Simulation summary

Crystal  System  Method  Remark  Shortest bond length Ga-O [Å]  Longest bond length Ga-O [Å]  Bond length Ga-O (to the adsorbate) [Å]
hydroxylated β-Ga2O3(010), with 5.8 terminal OH and 5.8 bridging OH per nm²  surface Ga atom (bonded to 4 O, and to O of the adsorbate; 1.9 Å below the adsorbate-free surface's top heavy atom) beside the adsorbed product of the step OH* + MeSO3H → O3SMe* + H2O, coverage 0.73 per nm²  r2SCAN+rVV10  the product may have lower forms  1.86  2.02  1.93